Calculated properties

| formula | case | method | remark | result |
|---|---|---|---|---|
| hexagonal 2H-MoSe₂ (P63/mmc) with Se sites 1% occupied by O (3.2×10²⁰ dopants/cm³) | bulk layered material, neutral dopants in a periodic supercell, r2SCAN+rVV10 lattice constants of the pristine host | r²SCAN+rVV10 | not checked against measurements | mean linear lattice strain if the cell were freed -0.091 %; lattice strain along c if the cell were freed 0.099 %; lattice strain perpendicular to c if the cell were freed -0.185 %; linear lattice strain per dopant density -2.80 Å³; calculated change in the band gap from the dopants' lattice strain alone 0.008 eV |
| AlSb (F-43m) with Si on 6.25% of the Al sites (1.1×10²¹ cm⁻³) | periodic array of neutral dopants, at the undoped r2SCAN+rVV10 lattice | r2SCAN | not checked against measurements | mean linear lattice strain if the cell were freed -0.036 %; linear lattice strain per dopant density -0.34 Å³; calculated change in the band gap from the dopants' lattice strain alone -0.001 eV |
| 2H-CdS (P6₃mc) with In substituting for 1.39% of the Cd, 2.8×10²⁰ cm⁻³ | periodic neutral dopants, pristine r2SCAN+rVV10 cell | r2SCAN | not checked against measurements | mean linear lattice strain if the cell were freed 0.087 %; lattice strain along c if the cell were freed 0.150 %; lattice strain perpendicular to c if the cell were freed 0.055 %; linear lattice strain per dopant density 3.13 Å³; calculated change in the band gap from the dopants' lattice strain alone -0.008 eV |
| anatase TiO₂ (I41/amd) doped with Hf on 1.56% of the Ti sites (4.6×10²⁰ cm⁻³) | neutral dopants arranged periodically, cell fixed to the undoped r2SCAN cell | r2SCAN | not checked against measurements | mean linear lattice strain if the cell were freed 0.109 %; lattice strain along c if the cell were freed 0.178 %; lattice strain perpendicular to c if the cell were freed 0.075 %; linear lattice strain per dopant density 2.39 Å³; calculated change in the band gap from the dopants' lattice strain alone 0.000 eV |
| Ge-site-doped SiGe (F-43m) with 2.2×10²⁰ N atoms per cm³ (0.926% of that sublattice) | ordered alloy host, periodically repeated neutral impurities of 3m point symmetry, r2SCAN lattice of the dopant-free host | r2SCAN | not checked against measurements | mean linear lattice strain if the cell were freed -0.148 %; linear lattice strain per dopant density -6.82 Å³; calculated change in the band gap from the dopants' lattice strain alone -0.007 eV |
| cubic BN (F-43m) with Se on 1.56% of the N sites (1.3×10²¹ cm⁻³) | periodic array of neutral dopants, at the undoped r2SCAN lattice | r2SCAN | not checked against measurements | mean linear lattice strain if the cell were freed 0.605 %; linear lattice strain per dopant density 4.55 Å³; calculated change in the band gap from the dopants' lattice strain alone -0.024 eV |